[ωB97M-V//ωB97X-D3(BJ)] the gas-phase ion-pair formation e⁻ + SiH2(AsH3) → SiH2⁻ + AsH3⁺ + e⁻ (remark: not checked against measurements): thermochemical reaction threshold ΔE(0 K) = 9.45 eV